Simulation summary

We ran r2SCAN+rVV10 on monoclinic Na<sub>2</sub>AsGeH (P2<sub>1</sub>/m) and found that its average distance from the Na site to its first coordination shell is 2.335 Å.
We ran HSE06 on monoclinic ordered NaAuSe<sub>0.5</sub>S<sub>2.5</sub> (C2) and found that its average distance from the Na site to its first coordination shell is 3.172 Å.
We ran r2SCAN on monoclinic SnNa<sub>2</sub>SeTe (P2<sub>1</sub>/m) and found that its average distance from the Na site to its first coordination shell is 3.179 Å.